Rb5H4Cl [I4/mmm]
functional: GGA-PBE
lattice constant a: 10.61 angstrom
lattice parameter c: 6.215 angstrom
ρ_calc: 2.217 g cm⁻³
nearest-neighbor distance averaged over all atoms: 2.934 angstrom
shortest nearest-neighbor distance: 2.891 angstrom

PtSTe [Cm]
functional: r²SCAN
average DOS within approximately ±0.4 eV of the Fermi level: 0.250 states/eV per atom

body-centered cubic tantalum metal, substitutional Fe atom (FeTa), site fraction 1/32
functional: GGA-PBE
lattice constant a: 3.302 angstrom
average distance from the impurity site to the 8 nearest atoms: 2.775 angstrom
relative change in volume per atom: -1.352 %

gadolinium mononitride [Fm-3m], (001) slab, d_slab = 9.8 Å
functional: GGA-PBEsol
surface energy: 0.99 J/m2

Mg2SiGeO6 [Cm]
functional: GGA-PBE
me*: 0.41 m0

Mg4HfTiO8 [C2/m], neutral Ti antisite on the Mg site (TiMg) (4-fold site), supercell size: 28 atoms
functional: r²SCAN
maximum atom-resolved spin moment: 0.585 μB

TaNbN2 [Imm2], B incorporated on the N sublattice (BN) (next to 4 Nb and 2 Ta), B doping level: 12.5%
functional: AM05
remark: doubtful
average DOS within approximately ±0.4 eV of the Fermi level: 0.349 states/eV per atom

Sr2FeH6 [Fm-3m], neutral H vacancy (VH), 36-atom host supercell, chemical potentials taken from the elemental phases
functional: GGA-PBEsol
remark: doubtful: it includes the strain energy of another functional's geometry
defect formation energy: 1.86 eV

BaAg2As2 [I4/mmm], (100) surface, 9.0 Å film
functional: GGA-PBE
WF: 3.09 eV

MnFeSe2 [P-4m2], two-dimensional crystal, 4 monolayers
functional: GGA-PBEsol
total magnetic moment per atom: 0.73 μB/atom

niobium monocarbide, film, in (110) orientation,, approx. thickness 13 Å, V instead of the outermost Nb
functional: RPBE
WF: 4.09 eV

InBP2 [R3m], Pb incorporated on the In sublattice (PbIn), site fraction 1/7
functional: GGA-PBE
average DOS within approximately ±0.4 eV of the Fermi level: 0.170 states/eV per atom

TaSiC2 [P3m1], under +4.5% of biaxial strain in the (0001) plane (on the ordered crystal's own axes)
functional: WC
average DOS within approximately ±0.4 eV of the Fermi level: 0.414 states/eV per atom

B1 lithium chloride, (001) slab, d_slab = 7.6 Å
functional: revTPSS
remark: doubtful: it includes the strain energy of another functional's geometry
surface energy: 0.14 J/m2

Hf2ZrNi3Al3 [Amm2]
functional: GGA-PBEsol
average DOS within approximately ±0.4 eV of the Fermi level: 0.509 states/eV per atom
mixing energy relative to ZrNiAl and HfNiAl in the P-62m structure: 0.215 meV/atom

Ge4Si3C [P3m1], (11-20) slab, d_slab = 5.6 Å
functional: r²SCAN
WF: 4.85 eV